orthorhombic GeO8SiZr2 (Cmm2, #35) / optB86b-vdW / formation enthalpy -2.9 eV per atom
orthorhombic Si4TaTiZr2 (Pmm2, #25) / optB88-vdW (remark: doubtful: it includes the strain energy of another functional's geometry) / formation enthalpy -0.4 eV per atom